Calculated properties

CaTiN2 (space group Pmmn, no. 59), (100) facet, 7.2 Å slab / r2SCAN+rVV10 / ionisation energy: 3.77 eV
AuAl (space group Pnma), (100) surface, 9.3 Å film / SevenNet-0 (machine-learned potential) / surface formation energy: 0.82 J/m2
MgSbSe2I (space group C2/m, no. 12), (100) facet, 19.8 Å slab / r2SCAN / surface formation energy: 0.18 J/m2
barium hexafluorostannate (space group Fm-3m, no. 225) / AM05 / calculated widest DOS gap near the Fermi level E_F: 5.442 eV / calculated HOMO-LUMO gap: 5.442 eV
palmierite-type strontium orthovanadate, sodium replacing vanadium (Na_V), 1 out of 4 / r2SCAN+rVV10 / net magnetic moment of the simulation cell (spin only): 4 μ_B / largest single-site spin moment (m_max): 0.962 μ_B
In5AlP2As4 (space group P1), Ga substituting for In (site 1 of 5), 1 in 15 / r2SCAN / cell parameter a: 4.199 Å / unit-cell parameter b: 8.399 Å / c-axis lattice parameter: 9.395 Å / mean dopant-site bond length (CN = 4): 2.448 Å / ΔV/V (per-atom volumes): -1.259 %
Ti3Cu (space group Pm-3m) / r2SCAN / N(E) within ~0.4 eV of E_F: 1.392 states/eV per atom
indium sulfide (space group P-1, no. 2), phosphorus replacing sulfur (P_S) (site 1 of 3), 1 out of 18 / PBEsol / cell parameter a: 3.899 Å / unit-cell parameter b: 6.353 Å / c-axis lattice parameter: 9.396 Å / mean dopant-site bond length (CN = 4): 2.585 Å / ΔV/V (per-atom volumes): -0.262 %
ε-FeSi-type nickel monosilicide, hafnium replacing nickel (Hf_Ni), 1 out of 16 / LDA (remark: doubtful: it includes the strain energy of another functional's geometry) / substitution energy: 0.82 eV
NaHClBr (space group Cm, no. 8), (010) facet, 6.6 Å slab / PBEsol / ionisation energy: 6.56 eV
Ti5C4O (space group Immm, no. 71), (010) facet, 8.5 Å slab / LDA (remark: doubtful: it includes the strain energy of another functional's geometry) / surface formation energy: 1.96 J/m2
TiMo3Se8 (space group Pmm2) / rMS-RPBEl / N(E) within ~0.4 eV of E_F: 0.343 states/eV per atom
RaSb2O6 (space group P-31m, no. 162) / HSE06 / cell parameter a: 5.328 Å / c-axis lattice parameter: 5.983 Å / D_calc: 6.385 g/cm³ / ⟨d_NN⟩: 2.080 Å / minimum distance between any two atoms: 1.991 Å
W2V2S7Se (space group P1), Ta substituting for V (site 1 of 2), 1 in 4 / SOGGA11 / N(E) within ~0.4 eV of E_F: 0.337 states/eV per atom / spin polarization near the Fermi level: -13.57 % / net magnetic moment of the simulation cell (spin only): 2.836 μ_B / largest single-site spin moment (m_max): 0.762 μ_B
cesium hexafluoroiridate(IV) (space group Fm-3m, no. 225) / HSE06 / largest single-site spin moment (m_max): 0.787 μ_B
MnSn4TeSe4 (space group I4/m) / r2SCAN / D_calc: 5.924 g/cm³ / ⟨d_NN⟩: 2.806 Å / cell parameter a: 9.538 Å / c-axis lattice parameter: 5.998 Å / average nearest-neighbor distance around Te (CN = 6): 3.069 Å / average nearest-neighbor distance around Se (CN = 6): 3.005 Å
Ra2Sn (space group Fm-3m, no. 225), (111) facet, 14.7 Å slab / HSEsol / CBM depth below vacuum: 2.02 eV
beryllium selenide, arsenic replacing selenium (As_Se) in a sheet, 12.5% As-doped / vdW-DF-cx (remark: doubtful) / vacuum work function: 5.58 eV
hafnium diantimonide (space group I4/mcm, no. 140), (101) facet, 6.8 Å slab / optPBE-vdW (remark: doubtful: it includes the strain energy of another functional's geometry) / surface formation energy: 0.84 J/m2
Ta2W (space group Cmcm, no. 63) / r2SCAN / N(E) within ~0.2 eV of E_F: 0.804 states/eV per atom
Ti6In2O (space group P-3m1, no. 164), (10-10) facet, 5.1 Å slab / HSE06 (remark: doubtful: it includes the strain energy of another functional's geometry) / surface formation energy: 1.79 J/m2
NdIrSi3 (space group I4mm, no. 107), (100) facet, 6.3 Å slab / PBEsol / surface formation energy: 1.50 J/m2
Pt3Zn2 (space group P4/mmm, no. 123), (110) facet, 4.0 Å slab / LDA (remark: doubtful: it includes the strain energy of another functional's geometry) / surface formation energy: 2.42 J/m2
Ba4TeI4 (space group C2/m, no. 12) / MACE-MPA-0 (machine-learned potential) / G_Hill: 4.65 GPa / Hill Young's modulus E_H: 12.19 GPa / Poisson's ratio (Hill): 0.309 / longitudinal sound velocity v_l (polycrystalline): 1.940 km/s / polycrystalline shear wave velocity: 1.020 km/s / Debye temperature Θ_D from the average sound velocity: 92.89 K